Simulation summary

crystal  symmetry  case  method  remark  electron affinity [eV]  experiment
MgS (magnesium sulphide)  -  (001) thin film, thickness ≈ 10 Å  HSE06@PBE  -  2.22  -
BaS$_{2}$ (barium disulfide)  Cmmm  (100) face, 4.3 Å slab  DFT-PBE  -  2.25  -
Ga2AlAs3  Imm2  (010) surface, 18.1 Å film  HSE06@PBE  -  3.98  -
ScZnInO$_{4}$ (scandium zinc indium oxide)  R3m  (11$\bar{2}$0) face, 8.5 Å slab  DFT-PBEsol  -  3.52  -
Al$_{2}$PAs  P3m1  (11$\bar{2}$0) face, 7.9 Å slab  DFT-PBEsol  -  3.92  -
HfZr$_{3}$S$_{2}$Se$_{4}$Te$_{2}$  -  nanosheet  optB88-vdW  -  5.13  -
Rb$_{2}$SiBrI$_{5}$  I4mm  (100) face, 15.8 Å slab  HSE06@PBE  -  5.10  -
W$_{2}$SSe$_{3}$  P2/m  nanosheet, N = 2 layers  PBE+D3(BJ)  -  3.90  -
GeSc$_{2}$Se$_{2}$Te$_{2}$  Imm2  (010) face, 8.5 Å slab  PW91  -  4.20  -
CO$_{2}$ (carbon dioxide)  P3$_{1}$21  (0001) face, 6.1 Å slab  DFT-PBEsol  -  4.10  -
In$_{2}$TeSe  R3m  nanosheet, N = 3 layers  PBE+D3(BJ)  doubtful  4.42  -
HfSiC2  R3m  (11-20) surface, 6.6 Å film  DFT-PBE  -  2.98  -
orthorhombic tridymite (silicon dioxide)  C222$_{1}$  (110) face, 4.4 Å slab  DFT-PBE  -  2.86  SiO2 (amorphous): electron affinity 0.9 eV (298 K)
HfSSe  Cm  nanosheet, N = 2 layers  DFT (LDA)  -  5.38  -
Zn$_{5}$S$_{4}$Te  I$\bar{4}$m2  (100) face, 7.9 Å slab  DFT-PBEsol  -  3.80  -
Bi$_{4}$AsTe$_{4}$Cl  C2/m  nanosheet, 1-layer slab  PBE+D3  -  4.52  -
chalcopyrite AgGaSe2  I-42d  (110) surface, 4.2 Å film  HSE06@PBE  -  3.49  -
CdZnTe$_{2}$ (cadmium zinc telluride)  R3m  (11$\bar{2}$0) face, 4.4 Å slab  HSE06@PBE  -  2.94  -
Ge4SSe3  -  sheet  MS2  -  3.25  -
InTe  R3m  sheet, 1 layer  DFT (LDA)  -  3.96  -
In$_{2}$SeS  -  nanosheet, at an in-plane biaxial strain of -1.2%  HSEsol  doubtful  4.10  -
Nb$_{2}$O$_{5}$ (niobium(V) oxide)  Pmmn  (010) face, 19.3 Å slab  DFT (r2SCAN)  -  4.46  Nb2O5 (phase not stated): electron affinity 4.25 eV (from conduction band minimum versus vacuum)
In$_{4}$GaSb$_{5}$ (indium gallium antimonide)  R3m  (11$\bar{2}$0) face, 6.8 Å slab  DFT-PBEsol  -  4.51  -
Ga$_{2}$TeSe  R3m  nanosheet, 1-layer slab  PBE+D3(BJ)  doubtful  4.16  -
BiSb5Se3Te6  Cm  sheet, 1 layer  rVV10  -  4.61  -
3C-silicon carbide  F$\bar{4}$3m  (110) face, film thickness: 9.2 Å, termination: H  PBEsol+D3  -  3.19  -
GaS  R-3m  sheet, 2 layers  r²SCAN+D4  -  3.64  -
trigonal tellurium  P3$_{1}$21  (0001) face, 17.9 Å slab  DFT (LDA)  doubtful  5.25  Te (P3121): electron affinity 4.6 eV
BaZnOS  Cmcm  (100) surface, 9.8 Å film  DFT-PBEsol  -  2.55  -
MgZn$_{2}$O$_{3}$ (magnesium zinc oxide)  Imm2  (010) face, 4.9 Å slab  DFT-PBE  -  4.00  -
bromellite (beryllia)  -  (11$\bar{2}$0) face, 5.4 Å slab  DFT-PBE  -  0.57  BeO (P63mc): electron affinity 1.5 eV
YAlO$_{3}$ (yttrium orthoaluminate)  R$\bar{3}$c  (11$\bar{2}$0) face, 5.3 Å slab  DFT (r2SCAN)  -  1.96  -